We ran r²SCAN+D3(BJ)-ATM on TiAl (Fd-3m) and found that its DOS near EF (about ±0.2 eV) is 0.895 states/eV per atom, its mean magnitude of the group velocity on the Fermi surface is 3.272 10⁵ m/s, its spin polarization near EF is -25.58 % and its maximum local spin moment is 1.221 Bohr magnetons.
When SnGe5C2 (R3m) (-1.5% biaxial strain in the (0001) plane) is calculated with TM, the DOS near EF (about ±0.2 eV) is 0.108 states/eV per atom.
When TiO (P-62m) ((0001) in-plane biaxial strain of +4.5%) is calculated with MN15-L, the DOS near EF (about ±0.2 eV) is 0.117 states/eV per atom.
We ran r²SCAN on TaRh2Al (P4/mmm) and found that its DOS near EF (about ±0.2 eV) is 0.472 states/eV per atom, its mean magnitude of the group velocity on the Fermi surface is 6.287 10⁵ m/s, its Hill-averaged shear modulus GH is 116.3 GPa, its VRH-averaged elastic modulus E is 299.7 GPa, its C11 is 412.0 GPa and its C12 is 131.2 GPa.
When Hf2ZrVN4 (P4mm) is calculated with PBEsol (remark: not the ground state), the DOS near EF (about ±0.2 eV) is 0.498 states/eV per atom, the spin polarization near EF is 25.65 %, the Hill-averaged shear modulus GH is 150.8 GPa, the VRH-averaged elastic modulus E is 379.3 GPa, the C11 is 464.2 GPa and the C12 is 221.8 GPa.
We ran LDA on CaPd2SiAs (I4mm) and found that its DOS near EF (about ±0.2 eV) is 0.487 states/eV per atom.
When LaPdGa (C2/m) is calculated with r²SCAN, the DOS near EF (about ±0.2 eV) is 0.621 states/eV per atom, the direction-averaged Drude plasma frequency is 3.739 eV and the directionally averaged resistivity–mean free path product is 16.45 10⁻¹⁶ Ω m².
We ran HSE12s on Ni2AuGa (P4/mmm) ((001) in-plane biaxial strain of -1.2%) and found that its DOS near EF (about ±0.2 eV) is 0.189 states/eV per atom, its mean magnitude of the group velocity on the Fermi surface is 4.571 10⁵ m/s, its ΔE vs. the undeformed cell is 2.112 meV/atom and its average in-plane stress (tensile positive) is -2.443 GPa.
We ran rMGGAC on Hf2ZrRh (P4/mmm) and found that its DOS near EF (about ±0.2 eV) is 0.909 states/eV per atom.
We ran HSE06 on Ti3C2 (R-3c) (with the lattice vectors of Mo3C2) and found that its DOS near EF (about ±0.2 eV) is 0.415 states/eV per atom.
We ran r²SCAN on Sr2Al3Ge (P-6m2) and found that its DOS near EF (about ±0.2 eV) is 0.418 states/eV per atom, its direction-averaged Drude plasma frequency is 3.429 eV, its Drude ħω_p (ab-plane component) is 4.030 eV, its intraband plasma frequency ωp (E ∥ c) is 1.666 eV, its directionally averaged resistivity–mean free path product is 23.17 10⁻¹⁶ Ω m² and its basal-plane ρλ is 17.02 10⁻¹⁶ Ω m².
When Ti4GaN2S (P-6m2) is calculated with r²SCAN, the DOS near EF (about ±0.2 eV) is 0.497 states/eV per atom.